First-principles data

* MnFeTe2 in #164, (10-10) face, film thickness 7.0 Å: AM05 net magnetization 1.3 μ_B/atom
* VGeO4 in #65, (100) face, film thickness 9.5 Å: PBEsol net magnetization 0.1 μ_B/atom
* Co, slab cut parallel to the (111) plane, thickness t ≈ 8 Å: AM05 net magnetization 1.7 μ_B/atom
* MnCo in #187, (11-20) face, film thickness 6.1 Å: PBEsol (remark: doubtful) net magnetization 0.8 μ_B/atom
* HfVSe4 in #14, (001) face, film thickness 11.9 Å: PBEsol net magnetization 0.2 μ_B/atom
* VO2, (100) film, about 11 Å thick, with S for the outermost O: PBE (remark: doubtful: the cells may be in different spin or electronic states, so their differences needn't come from the stated change) net magnetization 0.3 μ_B/atom
* B2 TiCo in #221, (110) face, film thickness 10.5 Å: PBE net magnetization 0.2 μ_B/atom
* Fe2Co in #69, (100) face, film thickness 5.7 Å: PBE net magnetization 2.4 μ_B/atom
* FePt2Hg in P4/mmm, (110) surface, 4.1 Å film: LDA net magnetization 1.0 μ_B/atom
* Ta2C, slab cut parallel to the (10-10) plane, ~8 Å thick, outermost Ta replaced by V: PBEsol net magnetization 0.3 μ_B/atom
* NiPS4 in #12, ultrathin sheet, 2L: rVV10 net magnetization 0.2 μ_B/atom
* Fe2AsI in #187: PBEsol net magnetization 1.1 μ_B/atom